First-principles data

Crystal; Symmetry; Case; Functional; Remark; Result
NiMn2S2Se; P3m1, no. 156; (11-20) plane strained biaxially by -2%; PET-OMat-S (machine-learned potential); -; "strain-induced change in total energy 5.774 meV per atom; mean in-plane normal stress in the tension-positive convention -3.079 GPa"
HgCs2Cl4; P2_1, no. 4; (010) plane strained biaxially by +1.6%; DFT (PBEsol); -; "strain-induced change in total energy 0.794 meV per atom; mean in-plane normal stress in the tension-positive convention 0.276 GPa"
BN; -; sheet, +2% biaxial strain in its plane; DFT (r2SCAN); -; "strain-induced change in total energy 23.32 meV per atom; avg. in-plane σ2D (tension > 0) 6.719 N/m"
zinc-blende GaAs; -; (110) plane strained biaxially by +1.5%; DFT (LDA); -; "strain-induced change in total energy 4.859 meV per atom; mean in-plane normal stress in the tension-positive convention 2.302 GPa"
TaSi2C3; P3m1, no. 156; (11-20) plane strained biaxially by +0.5%; MACE-MPA-0 (machine-learned potential); -; "strain-induced change in total energy 0.675 meV per atom; mean in-plane normal stress in the tension-positive convention 1.843 GPa"
TiNbSi4; F222; +0.8% uniaxial strain along [100]; SevenNet-l3i5 (machine-learned potential); -; "strain-induced change in total energy 0.528 meV per atom; uniaxial stress (tension positive) 1.456 GPa"
In2Ga2AlSb5; Imm2; +3% biaxial strain in the (001) plane, other dimensions held; SevenNet-l3i5 (machine-learned potential); -; "strain-induced change in total energy 13.45 meV per atom; mean in-plane normal stress in the tension-positive convention 2.113 GPa"
Ge7Si5; Cm, no. 8; +1.5% [001]/[010] shear strain; GFN1-xTB (tight binding); -; "strain-induced change in total energy 0.571 meV per atom; τ_shear 0.523 GPa"
In2PAs; P-4m2; +2.25% uniaxial strain along [001]; revPBE+D3(BJ); -; "strain-induced change in total energy 1.963 meV per atom; uniaxial stress (tension positive) 1.159 GPa"
InCuI4; P-3m1, no. 164; (0001) plane strained biaxially by -1.2%; PBE+D3(BJ); -; "strain-induced change in total energy 1.404 meV per atom; mean in-plane normal stress in the tension-positive convention -0.594 GPa"
FeNi3; C2/m, no. 12; under biaxial strain of +1% in the (001) plane, other dimensions fixed; EAM (force field); -; "strain-induced change in total energy 2.479 meV per atom; mean in-plane normal stress in the tension-positive convention 3.485 GPa"
Sn3CuAu2; Cmc2_1, no. 36; (001) plane strained biaxially by +1%; PET-OMAD-S (machine-learned potential); -; "strain-induced change in total energy 1.721 meV per atom; mean in-plane normal stress in the tension-positive convention 1.299 GPa"
Ga2InSc2Y2N7; Imm2, no. 44; under biaxial strain of +2% in the (010) plane, other dimensions fixed; DFT (r2SCAN); doubtful; strain-induced change in total energy 13.42 meV per atom
AlBN2; R3m, no. 160; (0001) plane strained biaxially by +1%; DFT (PBE); -; "strain-induced change in total energy 2.707 meV per atom; mean in-plane normal stress in the tension-positive convention 5.330 GPa"
NiVSi; F-43m, no. 216; under biaxial strain of +4.5% in the (111) plane, other dimensions fixed; DFT (PBEsol); doubtful; strain-induced change in total energy 63.61 meV per atom
GaIn5Se5S; P3m1, no. 156; under uniaxial strain of +1.5% in the [1-100] direction; PBEsol+D3; -; "strain-induced change in total energy 1.007 meV per atom; uniaxial stress (tension positive) 0.908 GPa"
19H-SiC; -; under biaxial strain of +1% in the (10-10) plane, other dimensions fixed; DFT (r2SCAN); -; "strain-induced change in total energy 3.727 meV per atom; mean in-plane normal stress in the tension-positive convention 5.777 GPa"
MgZnO2; R3m; +2.4% uniaxial strain along [11-20], other dimensions held; DFT (LDA); -; "strain-induced change in total energy 4.600 meV per atom; uniaxial stress (tension positive) 5.183 GPa"
2H-WSe2; P63/mmc; +1.6% biaxial strain in the (0001) plane, other dimensions held; DFT (LDA); -; "strain-induced change in total energy 7.151 meV per atom; mean in-plane normal stress in the tension-positive convention 3.793 GPa"
FeCo2Pt; Cm; -1.5% uniaxial strain along [001]; SevenNet-l3i5 (machine-learned potential); -; "strain-induced change in total energy 2.570 meV per atom; uniaxial stress (tension positive) -4.469 GPa"
ordered GaP0.25As0.75; Amm2, no. 38; under uniaxial strain of +1.2% in the [100] direction; SevenNet-l3i5 (machine-learned potential); -; "strain-induced change in total energy 0.878 meV per atom; uniaxial stress (tension positive) 1.028 GPa"
HgCaOS; P6_3mc, no. 186; (0001) plane strained biaxially by -1.6%; SevenNet-0 (machine-learned potential); -; "strain-induced change in total energy 3.937 meV per atom; mean in-plane normal stress in the tension-positive convention -1.943 GPa"
NiAl7; I4/mmm; +1.2% biaxial strain in the (001) plane; DFT (PBEsol); doubtful; strain-induced change in total energy 3.134 meV per atom
4H-Ge; P6_3/mmc, no. 194; (0001) plane strained biaxially by +1.2%; DFT (PBE); -; "strain-induced change in total energy 2.806 meV per atom; mean in-plane normal stress in the tension-positive convention 1.593 GPa"
MgV2O6; C2/m; -1.6% uniaxial strain along [100]; PET-MAD-S 1.6 (machine-learned potential); -; "strain-induced change in total energy 0.587 meV per atom; uniaxial stress (tension positive) -0.710 GPa"
cubic Ba2BiTaO6; Fm-3m; -2% uniaxial strain along [001]; DFT (PBE); -; "strain-induced change in total energy 5.102 meV per atom; uniaxial stress (tension positive) -4.942 GPa"
ordered Ba0.5Sr0.5TiO3; Amm2, no. 38; +3.6% [010]/[001] shear strain; DFT (PBE); -; "strain-induced change in total energy 0.630 meV per atom; τ_shear 0.468 GPa"
ordered NbMoS2.5Se1.5; -; 2D form, +3% in-plane biaxial strain; PET-OMat-S (machine-learned potential); -; "strain-induced change in total energy 19.73 meV per atom; avg. in-plane σ2D (tension > 0) 3.236 N/m"
GeSi2O6; C2, no. 5; under uniaxial strain of -3% in the [100] direction; DFT (PBE); -; "strain-induced change in total energy 2.698 meV per atom; uniaxial stress (tension positive) -1.933 GPa"
ordered Sn0.75Si0.25C; P-43m, no. 215; (001) plane strained biaxially by +0.5%; PET-OMat-S (machine-learned potential); -; "strain-induced change in total energy 0.583 meV per atom; mean in-plane normal stress in the tension-positive convention 1.255 GPa"
NbTiSr2O6; P4/mmm, no. 123; under biaxial strain of +2.4% in the (100) plane, other dimensions fixed; PET-MAD-S 1.6 (machine-learned potential); -; "strain-induced change in total energy 17.93 meV per atom; mean in-plane normal stress in the tension-positive convention 9.017 GPa"
GaAl4Sb5; Imm2; +0.75% biaxial strain in the (100) plane; DFT (PBEsol); -; "strain-induced change in total energy 1.078 meV per atom; mean in-plane normal stress in the tension-positive convention 0.807 GPa"